First-principles data

Crystal & Symmetry & Case & Theory & Result & lab value \\
\hline
Mg$_2$TiGeO$_6$ & R3 & - & GGA-PBE & D$_{calc}$ 4.265 g/cm3; avg. NN distance r$_{NN}$ 1.918 Å; unit-cell parameter a 5.065 Å; lattice parameter c 13.94 Å; average of the 6 shortest interatomic distances from the Ti site 1.992 Å & - \\
YHfCoNi & Pmc2$_1$ & - & GGA-PBE & D$_{calc}$ 8.986 g/cm3; avg. NN distance r$_{NN}$ 2.615 Å; unit-cell parameter a 4.233 Å; lattice constant b 5.136 Å; lattice parameter c 6.546 Å; average of the 7 shortest interatomic distances from the Hf site 2.757 Å & - \\
SnZnS$_2$ & P-6m2 & - & rev-vdW-DF2 & D$_{calc}$ 3.692 g/cm3; avg. NN distance r$_{NN}$ 2.428 Å; unit-cell parameter a 3.840 Å; lattice parameter c 17.49 Å; average of the 3 shortest interatomic distances from the S site 2.428 Å & - \\
SnGeBi4S8 & C2/m & - & rVV10 & D$_{calc}$ 5.883 g/cm3; avg. NN distance r$_{NN}$ 2.780 Å; unit-cell parameter a 25.29 Å; lattice constant b 4.072 Å; lattice parameter c 7.070 Å; β (conventional cell) 95.44 ° & - \\
MnCu$_7$Bi$_4$ & Amm2 & - & GGA-PBE & D$_{calc}$ 10.06 g/cm3; avg. NN distance r$_{NN}$ 2.669 Å; unit-cell parameter a 4.116 Å; lattice constant b 8.183 Å; lattice parameter c 13.09 Å; average of the 9 shortest interatomic distances from the Bi site 2.924 Å & - \\
InScO$_3$ & R32 & - & GGA-PBEsol & D$_{calc}$ 5.649 g/cm3; avg. NN distance r$_{NN}$ 2.096 Å; unit-cell parameter a 5.408 Å; lattice parameter c 14.47 Å; average of the 6 shortest interatomic distances from the Sc site 2.129 Å & - \\
Bi$_2$RuAlO$_6$ & P4/mmm & - & GGA-PBE & D$_{calc}$ 9.018 g/cm3; avg. NN distance r$_{NN}$ 2.075 Å; unit-cell parameter a 3.887 Å; lattice parameter c 7.826 Å; average of the 6 shortest interatomic distances from the Ru site 1.972 Å & - \\
SnHg$_2$Se$_2$Te & Immm & - & GGA-PBEsol & D$_{calc}$ 8.829 g/cm3; avg. NN distance r$_{NN}$ 2.878 Å; unit-cell parameter a 4.128 Å; lattice constant b 5.987 Å; lattice parameter c 12.26 Å; average of the 6 shortest interatomic distances from the Hg site 2.938 Å & - \\
SrZn2Sb2 & P-4m2 & - & GGA-PBE & D$_{calc}$ 5.527 g/cm3; avg. NN distance r$_{NN}$ 2.871 Å; unit-cell parameter a 4.099 Å; lattice parameter c 8.262 Å; average of the 5 shortest interatomic distances from the Zn site 2.898 Å & - \\
ScInCd2Al2O8 & Pm & at 12 GPa & GGA-PBE & D$_{calc}$ 6.055 g/cm3; avg. NN distance r$_{NN}$ 1.970 Å; smallest first-neighbour distance of aluminum 1.790 Å; largest Al–ligand distance in the first coordination shell 1.905 Å; relative volume change -10.52 % & - \\
TlLuTe$_2$ & R-3m & - & GGA-PBE & D$_{calc}$ 7.698 g/cm3; avg. NN distance r$_{NN}$ 3.164 Å; unit-cell parameter a 4.391 Å; lattice parameter c 24.60 Å; average of the 6 shortest interatomic distances from the Lu site 3.056 Å & density 7.73 g/cm³ (α-NaFeO2 type, X-ray density), a = 4.41, c = 24.26 Å (α-NaFeO2 type) \\
Pt$_3$Zn$_3$Ga$_2$ & Pm & - & GGA-PBE & D$_{calc}$ 12.56 g/cm3; avg. NN distance r$_{NN}$ 2.612 Å; unit-cell parameter a 5.142 Å; lattice constant b 4.336 Å; lattice parameter c 5.479 Å; β (conventional cell) 94.98 ° & - \\
AgGaSSe & P3m1 & - & PBE+D3(BJ) & D$_{calc}$ 4.953 g/cm3; avg. NN distance r$_{NN}$ 2.429 Å; unit-cell parameter a 3.853 Å; lattice parameter c 15.05 Å; average of the 4 shortest interatomic distances from the Ag site 2.506 Å & - \\
Bi$_2$MnAlO$_6$ & P4/mmm & - & DFT-LDA & D$_{calc}$ 9.357 g/cm3; avg. NN distance r$_{NN}$ 2.028 Å; unit-cell parameter a 3.757 Å; lattice parameter c 7.493 Å; average of the 12 shortest interatomic distances from the Bi site 2.654 Å & - \\
MgZn4O5 & R3m & - & GGA-PBE & D$_{calc}$ 4.919 g/cm3; avg. NN distance r$_{NN}$ 1.999 Å; unit-cell parameter a 3.272 Å; lattice parameter c 39.96 Å; average of the 4 shortest interatomic distances from the Mg site 1.988 Å & - \\
In$_6$SiS & P-6m2 & - & GGA-PBE & D$_{calc}$ 5.042 g/cm3; avg. NN distance r$_{NN}$ 2.719 Å; unit-cell parameter a 4.842 Å; lattice parameter c 12.15 Å; average of the 2 shortest interatomic distances from the Si site 2.710 Å & - \\
Al & Fm-3m & started as I4/mmm & GGA-PBE & D$_{calc}$ 2.726 g/cm3; avg. NN distance r$_{NN}$ 2.854 Å; unit-cell parameter a 4.036 Å; closest interatomic contact involving aluminum 2.854 Å & density 2.7 g/cm³ (cast), a = 4.05 Å (pure aluminum) \\
aluminium phosphide (AlP) & R-3m & - & GGA-PBE & D$_{calc}$ 2.244 g/cm3; avg. NN distance r$_{NN}$ 2.320 Å; unit-cell parameter a 3.881 Å; lattice parameter c 19.73 Å; average of the 4 shortest interatomic distances from the Al site 2.453 Å & AlP (cubic, F-43m): density 2.4 g/cm³ (300 K) \\
AlB$_2$Sb$_3$ & P3m1 & - & PBE+D3(BJ) & D$_{calc}$ 5.863 g/cm3; avg. NN distance r$_{NN}$ 2.376 Å; unit-cell parameter a 3.628 Å; lattice parameter c 20.57 Å; average of the 3 shortest interatomic distances from the Sb site 2.409 Å & - \\
InAuSb$_2$ & P3m1 & - & GGA-PBEsol & D$_{calc}$ 7.425 g/cm3; avg. NN distance r$_{NN}$ 2.693 Å; unit-cell parameter a 4.295 Å; lattice parameter c 7.774 Å; average of the 4 shortest interatomic distances from the Au site 2.667 Å & - \\
HfSi2N4 & Imma & - & GGA-PBEsol & D$_{calc}$ 6.921 g/cm3; avg. NN distance r$_{NN}$ 1.865 Å; unit-cell parameter a 5.822 Å; lattice constant b 5.858 Å; lattice parameter c 8.180 Å; average of the 6 shortest interatomic distances from the Hf site 2.108 Å & - \\
CdMgTe$_2$ & P3m1 & - & GGA-PBE & D$_{calc}$ 4.601 g/cm3; avg. NN distance r$_{NN}$ 2.834 Å; unit-cell parameter a 4.643 Å; lattice parameter c 7.577 Å; average of the 4 shortest interatomic distances from the Mg site 2.825 Å & - \\
Ga$_4$NP$_2$As & R3m & - & GGA-PBE & D$_{calc}$ 4.634 g/cm3; avg. NN distance r$_{NN}$ 2.250 Å; unit-cell parameter a 3.788 Å; lattice parameter c 37.18 Å; first-shell ⟨d⟩ at the Ga site 2.319 Å & - \\
ZrGe$_2$SiO$_8$ & P2/m & - & GGA-PBE & D$_{calc}$ 5.289 g/cm3; avg. NN distance r$_{NN}$ 1.872 Å; unit-cell parameter a 5.879 Å; lattice constant b 6.436 Å; lattice parameter c 7.144 Å; β (conventional cell) 114.3 ° & - \\